{"formula": "PrB2O4Cl", "sg": "P-1", "xc": "DFT-r2SCAN", "ratio of bulk to shear moduli (K/G)": 2.13, "vl [km/s]": 5.73, "shear sound velocity [km/s]": 3.08, "average sound velocity [km/s]": 3.44, "θD [K]": 432, "amorphous limit of the lattice thermal conductivity [W m⁻¹ K⁻¹]": 1.2}
{"formula": "Rh2Al9", "sg": "P21/c", "xc": "DFT-r2SCAN", "remark": "metallic, and in good metals electrons carry most of the heat", "ratio of bulk to shear moduli (K/G)": 1.57, "vl [km/s]": 7.09, "shear sound velocity [km/s]": 4.16, "average sound velocity [km/s]": 4.61, "θD [K]": 546, "amorphous limit of the lattice thermal conductivity [W m⁻¹ K⁻¹]": 1.4}
{"formula": "BiTiS3", "sg": "Pnma", "xc": "r2SCAN+rVV10", "ratio of bulk to shear moduli (K/G)": 1.59, "vl [km/s]": 3.88, "shear sound velocity [km/s]": 2.27, "average sound velocity [km/s]": 2.52, "θD [K]": 271, "amorphous limit of the lattice thermal conductivity [W m⁻¹ K⁻¹]": 0.61}
{"formula": "Y2Al3", "sg": "Fdd2", "xc": "DFT-r2SCAN", "remark": "metallic, and in good metals electrons carry most of the heat", "ratio of bulk to shear moduli (K/G)": 1.58, "vl [km/s]": 5.98, "shear sound velocity [km/s]": 3.50, "average sound velocity [km/s]": 3.88, "θD [K]": 409, "amorphous limit of the lattice thermal conductivity [W m⁻¹ K⁻¹]": 0.91}